Calculated properties

optB88-vdW//rev-vdW-DF2 gives CH3CH2OH adsorbed on Mo(110) precovered with 1.8 CH2CHCHCH2 per nm² (1.12 nm² cell) (remark: the same calculation in rev-vdW-DF2 missed its lab check on clean surfaces) an E_ads (negative if bound) of -0.91 eV and a weakening of adsorption relative to the clean surface (positive if weaker) of 0.06 eV.
r2SCAN+rVV10 predicts that SiMe4 adsorbed on Ru(0001), with a full layer of H in fcc hollows (coverage 0.99 per nm², intact) (remark: not checked against measurements) has an adsorption energy E_ads (negative = exothermic) of -0.40 eV.
rev-vdW-DF2//r2SCAN+rVV10 gives adsorbed SnCl4 on the hydroxylated (-111) surface of monoclinic HfO2, with 2.3 terminal and 2.3 bridging OH groups per nm² (molecular adsorbate, areal density 0.76 nm⁻²) (remark: not checked against measurements; a bond of the surface opens) an adsorption energy E_ads (negative = exothermic) of -1.72 eV.
r2SCAN+rVV10 gives atomic H adsorbed on TiN(111), with a full layer of NH in the places of the next N (areal density of adsorbates: 1.08 nm⁻²) (remark: not checked against measurements; an idealized termination) an adsorption energy E_ads (negative = exothermic) of -2.10 eV and an adsorption energy relative to ½ H2 of 0.23 eV.
RPA+rSE@PBEsol//r2SCAN+rVV10 gives SiH2Cl2 adsorbed on bare Si(100), with buckled dimers (p(2×2)) (coverage 0.85 per nm², intact) (remark: not checked against measurements; at best metastable, as a reacted form is lower in r2SCAN+rVV10) an adsorption energy E_ads (negative = exothermic) of -0.43 eV.
rev-vdW-DF2//r2SCAN+rVV10 predicts that AlMe3 adsorbed on chlorinated rutile TiO2(110), with 2.6 terminal Cl and 2.6 bridging Cl per nm² (molecular adsorbate, areal density 0.87 nm⁻²) (remark: not checked against measurements; depends on the slab's thickness; counts from the monomer, though the vapour can be largely dimers; at best metastable, as a reacted form is lower in r2SCAN+rVV10) has an adsorption energy E_ads (negative = exothermic) of -0.93 eV.
HSE06-D3//r2SCAN+rVV10 predicts that EtOH adsorbed on fluorinated α-Al2O3(0001), with 15.3 bridging F per nm² (molecular adsorbate, areal density 0.73 nm⁻²) (remark: not checked against measurements) has an adsorption energy E_ads (negative = exothermic) of -0.29 eV.
rev-vdW-DF2 gives ZnMe2 adsorbed on bare cubic TaN(100), distorted (coverage 0.65 per nm², intact) (remark: the same calculation in r2SCAN+rVV10 missed its lab check; the thin slab distorts; the surface is metastable, as it has a lower form) an adsorption energy E_ads (negative = exothermic) of -0.93 eV.